{"formula": "fcc Cu", "xc": "PW91", "D(E) averaged from about 0.2 eV below to about 0.2 eV above E_F [states/eV per atom]": 0.305, "avg. Fermi velocity v_F [10⁵ m/s]": 10.86}
{"formula": "TiVC2", "sg": "R-3m", "xc": "vdW-DF", "D(E) averaged from about 0.2 eV below to about 0.2 eV above E_F [states/eV per atom]": 0.426, "avg. Fermi velocity v_F [10⁵ m/s]": 4.018}
{"formula": "HfTaC", "sg": "R3m", "xc": "MS2", "D(E) averaged from about 0.2 eV below to about 0.2 eV above E_F [states/eV per atom]": 0.593, "avg. Fermi velocity v_F [10⁵ m/s]": 4.252}
{"formula": "CoCu", "sg": "Pm-3m", "xc": "GGA-PBE", "D(E) averaged from about 0.2 eV below to about 0.2 eV above E_F [states/eV per atom]": 0.929, "avg. Fermi velocity v_F [10⁵ m/s]": 3.036, "electron spin polarization in an energy window around E_F [%]": -67.94, "largest single-site spin moment (m_max) [μB]": 1.502, "energy relative to the P2/m phase [meV per atom]": 134.1}
{"formula": "Co2Ni", "sg": "Cm", "case": "+3% uniaxial strain along [001], other dimensions held", "xc": "vdW-DF-cx", "D(E) averaged from about 0.2 eV below to about 0.2 eV above E_F [states/eV per atom]": 1.002, "electron spin polarization in an energy window around E_F [%]": -69.36, "largest single-site spin moment (m_max) [μB]": 1.644}
{"formula": "ordered Hf0.4Ti0.6N", "sg": "C2/m", "case": "-1.6% biaxial strain in the (001) plane", "xc": "WC", "D(E) averaged from about 0.2 eV below to about 0.2 eV above E_F [states/eV per atom]": 0.392, "strain energy [meV per atom]": 9.825, "average in-plane stress (tensile positive) [GPa]": -9.761}
{"formula": "Rb4WS4", "sg": "P-43m", "xc": "DFT-LDA", "D(E) averaged from about 0.2 eV below to about 0.2 eV above E_F [states/eV per atom]": 1.091}
{"formula": "HfTiTa2Si4", "sg": "Pmm2", "xc": "GGA-PBE", "D(E) averaged from about 0.2 eV below to about 0.2 eV above E_F [states/eV per atom]": 0.498}